First-principles data

With r2SCAN+rVV10, we obtain for triclinic Si20S39 (space group P1, No. 1) a hole self-trapping energy of 0.71 eV and a depth of the self-trapped hole's level of 1.46 eV.

Calculations on cubic CdMg3BaTe5 (space group P2_13, No. 198) with r2SCAN+rVV10 yield a net magnetic moment of 0.00 μB per atom.

With r²SCAN, we obtain for tetragonal CaLi8 (space group I4/mmm, No. 139) a density of 0.74 g/cm³, an energy above competing phases of 32 meV/atom, a cohesive energy of 1.61 eV/atom and a states at Fermi level of 0.55 per eV per atom.

Calculations on hexagonal CoEuP (space group P6_3/mmc, No. 194) with r²SCAN yield a net magnetic moment of 1.86 μB per atom.

Calculations on monoclinic Hf3Ge2SiO12 (space group C2/c, No. 15) with HSE yield a theoretical band gap of 6.32 eV.

With r2SCAN+rVV10, we obtain for the (110) face of orthorhombic Sn3Ca9Na2O4 (space group Cmmm, No. 65) a work function of 2.49 eV.

With HSE, we obtain for orthorhombic As2O5 (space group Pnma, No. 62) a formation energy of -1.06 eV per atom. In experiments on As2O5 (amorphous), the formation enthalpy is -925 kJ/mol (298.15 K).

Calculations on Ag3InF6 (space group R-3) with r2SCAN+rVV10 yield a density of 6.31 g/cm³, an energy above competing phases of 37 meV/atom and a cohesive energy of 3.57 eV/atom.

With r²SCAN, we obtain for rhombohedral ordered Sn1.5Ge0.5O3 (space group R3, No. 146) a theoretical least direct gap of 3.16 eV.

With r²SCAN, we obtain for tetragonal Au2Fe6Si (space group I4/mmm, No. 139) a volume of 12.9 Å³ per atom.

Calculations on cubic GaDyO3 (space group Ia-3, No. 206) with r²SCAN (remark: 4f moments left out) yield a net magnetic moment of 0.00 μB per atom.

With GGA-PBEsol, we obtain for triclinic LiSr2S2O9H (space group P1, No. 1) a formation energy of -2.15 eV per atom.

Calculations on the (210) face of orthorhombic Co2FeB (space group Pnma, No. 62) with r²SCAN yield a surface energy of 2.74 J/m².

With r²SCAN, we obtain for a dilute Cu solute in RbNa2 (space group P63/mmc) a heat of solution of Cu of 1.49 eV, a heat of solution of Cu at saturation of 1.49 eV, a change of volume by one atom of Cu of -60.8 Å³ and an excess of the heat at saturation over that from the element of 0.00 eV.

With r2SCAN+rVV10, we obtain for Mg3HgSe3S (space group R3m) a density of 4.36 g/cm³, an energy above competing phases of 57 meV/atom and a cohesive energy of 3.34 eV/atom.

Calculations on tetragonal PbS4 (space group P4_12_12, No. 92) with r2SCAN+rVV10 yield a net magnetic moment of 0.00 μB per atom.